First-principles data

diffusion of Mg along the Cu(111)–α-quartz SiO₂(0001) coincidence boundary, SiO₂ being O-terminated, 4:1 supercell match, relative rotation 0°, with the strain (2.8% and 2.8%) applied to SiO₂
functional: r²SCAN
remark: this method missed its lab check; an idealized interface
energy of the Mg–vacancy pair on the Cu lattice sites above the Mg ground-state configuration there: 0.00 eV
relative energy of the Mg interstitial or interstitialcy, referenced to the most stable Mg state there: 0.42 eV